Simulation summary

DD-PBE0 on HSE06 geometries run on wurtzite AlN [P63mc], O on N's site next to Ti on Al's site, charge +1, spin 1/2, about Cs symmetry, nucleus: Ti with 3 N at 1.94 to 2.07 Å and 1 O at 2.10 Å, part of the defect and with the most spin (remark: transition-metal guests' couplings missed their lab check; much of the isotropic part may be the PAW potential's error; the orbital term is left out, and may be large) finished: ⁴⁷Ti isotropic hyperfine coupling constant = 39.8 MHz
r²SCAN+rVV10 run on amorphous form of AlOF, ligand transfer F* + SiCl(CH3)3 → Cl* + SiF(CH3)3, which hands Cl to a top Al atom (originally bonded to 4 F and 2 O), lateral cell area of 1.39 nm² (remark: this method missed its lab check on barriers; one site of one small amorphous model; the starting site has a lower form) finished: barrier height measured from the adsorbed state = 1.10 eV, transition-state energy vs. reactants at infinite separation = 0.42 eV, transition-state energy relative to the adsorbed products = 1.77 eV